Calculated properties

compound	space group	theory	remark	highest optical phonon frequency at Γ [cm^-1]
K3LaF6	C2/m	SevenNet-l3i5 (machine-learned potential)	without LO-TO splitting	423
Ti4PtZn	P4/mmm	PBEsol	without LO-TO splitting	312
Nb2Rh2InSb	I-42d	PET-OMAD-S (machine-learned potential)	without LO-TO splitting	239
Y2SnN	P63/mmc	PBEsol	without LO-TO splitting	411
BaGa3Mg	I-4m2, #119	r2SCAN	without LO-TO splitting	232
WPt5	R32	PET-MAD-S 1.6 (machine-learned potential)	without LO-TO splitting	185
Zn3S2Te	Imm2	Stillinger-Weber (force field)	without LO-TO splitting	445
GaIr2SiY	P4/nmm, #129	PBEsol	without LO-TO splitting	474
Ag2Cu3	I4/mmm	PET-OMAD-S (machine-learned potential)	without LO-TO splitting	232
BaIn2Y	P4/mmm, #123	PET-OMat-S (machine-learned potential)	without LO-TO splitting	114
Fe2VW	P4/mmm, #123	PBEsol	without LO-TO splitting	310
Mg6Y2Zr	P6/mmm, #191	PBEsol	without LO-TO splitting	289
CoZr4	Ibam, #72	PBEsol	without LO-TO splitting	204
MoNb2TaW2	Cmmm, #65	PET-OMat-S (machine-learned potential)	without LO-TO splitting	225
AuMg2Sr	Cmcm, #63	PBEsol	without LO-TO splitting	237
At6Cs2Po	Fm-3m, #225	PET-MAD-S 1.6 (machine-learned potential)	without LO-TO splitting	104
Al4As3GaP2	I-4m2, #119	PBEsol	without LO-TO splitting	428
AgBaGa3	I4mm, #107	PET-OMat-S (machine-learned potential)	without LO-TO splitting	148
As2Ti6Zn	P-62m, #189	MACE-MPA-0 (machine-learned potential)	without LO-TO splitting	278
AlAu6La2	P-3m1, #164	PBEsol	without LO-TO splitting	285
Cd2HgS2Se	Cmc21	Stillinger-Weber (force field)	without LO-TO splitting	368
Al4Co2PtRu	R-3m, #166	r2SCAN	without LO-TO splitting	354
CCr3Ga	Cmcm, #63	PBEsol	without LO-TO splitting	744
BaMn2C2	I4/mmm	PBEsol	without LO-TO splitting	624
CoPt4	R-3m, #166	r2SCAN	without LO-TO splitting	269
AlNb2Ta	P4/mmm, #123	PET-MAD-S 1.6 (machine-learned potential)	without LO-TO splitting	292
K2PRb	Fm-3m, #225	PBEsol	without LO-TO splitting	133
In4PdY5	P4/mmm, #123	PBEsol	without LO-TO splitting	170
CuRh5Y6	Cmmm, #65	PET-OMAD-S (machine-learned potential)	without LO-TO splitting	203
Ca2NbN3	C2/c	PET-OMat-S (machine-learned potential)	without LO-TO splitting	720
Cu2NiPd3	P4/mmm, #123	PET-OMat-S (machine-learned potential)	without LO-TO splitting	213
YInSe3	R3m	rVV10	without LO-TO splitting	228